Simulation summary

formula, symmetry, case, method, result
orthorhombic Au6CdAs, No. 25, -, DFT-PBEsol, density of electronic states g(E) within roughly 0.2 eV on either side of the Fermi level 0.279 states/eV per atom
monoclinic Zr2Nb2B3, No. 12, on the lattice of Zr2Nb2C3, SG4, density of electronic states g(E) within roughly 0.2 eV on either side of the Fermi level 0.568 states/eV per atom
tetragonal SrMnP, No. 129, at 1.5 GPa, DFT (r2SCAN), density of electronic states g(E) within roughly 0.2 eV on either side of the Fermi level 0.460 states/eV per atom; spin polarization near the Fermi level -51.70 %; max. atomic spin moment ms 2.139 μ_B
D022 Pd3In, -, +1.5% uniaxial strain along [100], DFT (r2SCAN), "density of electronic states g(E) within roughly 0.2 eV on either side of the Fermi level 0.368 states/eV per atom; average Fermi velocity 7.049 10⁵ m/s; strain energy 0.997 meV per atom; uniaxial stress (+ tensile, − compressive) 1.361 GPa"